DFT results

We ran HISS on interstitial H near the interfaces of the HfO2/SiO2 stack on Si(110) (0.6 Å into the Si from interface 1, the upper (110) face of Si against SiO2, bonded to 1 Si at charge +1, bonded to 1 Si at charge -1) (remark: one site in one model; its depth differs with its charge; the same calculation in HSE06 missed its lab check) and found that its transition level above valence band of Si (+1/-1) is 1.21 eV.